Computed values

rev-vdW-DF2 predicts that Rh(211) with adsorbed Al(CH3) has a net QTAIM charge on the adsorbate of 1.25 e, a ΔΦ upon adsorption (1 adsorbate per 1.07 nm²) of -0.06 eV and a largest harmonic frequency of the adsorbed species of 3019 cm-1.
r2SCAN+rVV10 gives pyrrole adsorbed on β-Si3N4(0001) with 6.0 F and 6.0 NH per nm² (coverage 0.67 per nm², intact) a net atoms-in-molecules (Bader) charge on the adsorbate of 0.05 e and a VL shift upon adsorption of -0.23 eV.
r2SCAN+rVV10 predicts that SiH(NMe2)3 adsorbed on fluorinated wurtzite ZnO(10-10), with 11.9 F per nm² (coverage 0.75 per nm², intact) (remark: the surface is metastable, as it has a lower form; a bond of the surface opens) has a net atoms-in-molecules (Bader) charge on the adsorbate of 0.21 e and a VL shift upon adsorption of -1.37 eV.
rev-vdW-DF2 gives Mo(110) with adsorbed Mo(PF2)2(PF3) (remark: a ligand is bound by another atom than usual; some starts fell apart, so it may be short-lived) a net QTAIM charge on the adsorbate of -1.37 e, a ΔΦ upon adsorption (1 adsorbate per 1.75 nm²) of 0.46 eV and a largest harmonic frequency of the adsorbed species of 782 cm-1.
r2SCAN+rVV10 predicts that BCl3 adsorbate on a bare m-HfO2(-111) slab (coverage 0.76 per nm², intact) has a net atoms-in-molecules (Bader) charge on the adsorbate of 0.07 e and a VL shift upon adsorption of 0.61 eV.
rev-vdW-DF2 predicts that Ru(10-11) with adsorbed CHCHCCH has a net QTAIM charge on the adsorbate of -0.91 e, a ΔΦ upon adsorption (1 adsorbate per 0.93 nm²) of -0.49 eV and a largest harmonic frequency of the adsorbed species of 2995 cm-1.
r2SCAN+rVV10 predicts that SbEt3 adsorbed on hydroxylated α-Al2O3(0001), with 15.3 bridging OH per nm² (coverage 0.73 per nm², intact) has a net atoms-in-molecules (Bader) charge on the adsorbate of 0.04 e and a VL shift upon adsorption of -0.10 eV.
rev-vdW-DF2 gives CH3CCHC(CH2)O adsorbed on the Al-terminated θ-CuAl2(001) surface a net QTAIM charge on the adsorbate of -2.99 e, a ΔΦ upon adsorption (1 adsorbate per 1.46 nm²) of -0.14 eV and a largest harmonic frequency of the adsorbed species of 3064 cm-1.
rev-vdW-DF2 gives Al(EtCp)Cl adsorbed on Al/Ni-terminated NiAl(110) a net QTAIM charge on the adsorbate of 0.16 e, a ΔΦ upon adsorption (1 adsorbate per 0.94 nm²) of -0.50 eV and a largest harmonic frequency of the adsorbed species of 3133 cm-1.
rev-vdW-DF2 gives atomic O adsorbed on Ni/Si-terminated NiSi(010) (axes b < a < c) a net QTAIM charge on the adsorbate of -1.57 e, a ΔΦ upon adsorption (1 adsorbate per 1.16 nm²) of 0.07 eV and a largest harmonic frequency of the adsorbed species of 537 cm-1.
r2SCAN+rVV10 predicts that adsorbed MoCl5 on bare Co(0001) (coverage 1.19 per nm², intact) (remark: at best metastable, as a reacted form is lower in r2SCAN+rVV10) has a net atoms-in-molecules (Bader) charge on the adsorbate of -1.41 e, a work function shift upon adsorption of 0.76 eV and an adsorbate magnetic moment, Hirshfeld spin analysis, magnitude of 2.43 μB.
rev-vdW-DF2 predicts that Ti(CH3CH(CH3)O)3(CH3C(CH3)O) adsorbed on Al-terminated Al3Ti(110) has a net QTAIM charge on the adsorbate of -2.53 e, a ΔΦ upon adsorption (1 adsorbate per 1.87 nm²) of -0.85 eV and a largest harmonic frequency of the adsorbed species of 3033 cm-1.
r2SCAN+rVV10 predicts that SiH2I2 adsorbed on fluorinated β-Ga2O3(010), with 2.9 terminal F and 8.7 bridging F per nm² (coverage 0.73 per nm², intact) (remark: the surface is metastable, as it has a lower form; at best metastable, as a reacted form is lower in r2SCAN+rVV10) has a net atoms-in-molecules (Bader) charge on the adsorbate of 0.32 e and a VL shift upon adsorption of -0.99 eV.
rev-vdW-DF2 gives Me-amd adsorbed on Al/Sc-terminated Al3Sc(111) (Me-amd: N,N'-dimethylacetamidinate) a net QTAIM charge on the adsorbate of -2.24 e, a ΔΦ upon adsorption (1 adsorbate per 1.16 nm²) of -0.54 eV and a largest harmonic frequency of the adsorbed species of 2996 cm-1.
rev-vdW-DF2 predicts that CO2 adsorbed on Ir(111) with an C precoverage of 3.9 nm⁻² (1.03 nm² cell) (remark: the search may have missed a lower arrangement of the layer) has a net QTAIM charge on the adsorbate of -0.02 e, an adsorbate-induced work function change of -0.10 eV and a largest harmonic frequency of the adsorbed species of 2328 cm-1.
rev-vdW-DF2 gives atomic H adsorbed on Si-terminated CoSi2(111) precovered with 16.1 Si per nm² (1.12 nm² cell) a net QTAIM charge on the adsorbate of -0.60 e, an adsorbate-induced work function change of -0.08 eV and a largest harmonic frequency of the adsorbed species of 2043 cm-1.